Calculations on Hf₂WMn₃ (R-3m) with r²SCAN yield a reflectance (450 nm) of 58 %, a reflectance (550 nm) of 57 %, a reflectance (633 nm) of 57 % and a reflectance (650 nm) of 57 %. With r²SCAN, we obtain for 5H-CaAlSi (P-6m2) a reflectance (450 nm) of 42 %, a reflectance (550 nm) of 41 %, a reflectance (633 nm) of 39 % and a reflectance (650 nm) of 40 %.